Calculated properties

Formula, Symmetry, Case, measured, Functional, Result
Y4Hf3MnO14, R-3m, -, -, PBE+U, average volume per atom 12.7 Å³/atom
LaMnO3, Pnma, -1.6% biaxial strain in the (001) plane, unstrained LaMnO3 (Pnma): ordered moment 3.7 μB (for Mn), r2SCAN, density of states N(E) averaged over approximately E_F ± 0.4 eV 0.112 states/eV per atom; spin polarization near E_F 99.62 %; largest local spin magnetic moment μ_spin 3.749 μB; energy difference ΔE with respect to the unstrained lattice 5.135 meV per atom; half-trace of the in-plane stress tensor (compression negative) -3.944 GPa